Simulation summary

We ran LDA on the tetragonal (P42/nmc) phase of HfO₂ doped with La on 18.8% of cation sites, with 4.69% of the O sites vacant for charge compensation (fully relaxed Hf₂₆La₆O₆₁ supercell, one special quasi-random structure) (remark: the same calculation in r2SCAN+rVV10 missed its lab check; the polar phase is strongly distorted; the tetragonal cell is distorted, and is tetragonal only on average) and found that its relative energy with respect to the ferroelectric Pca2_1 phase is -48.6 meV per formula unit.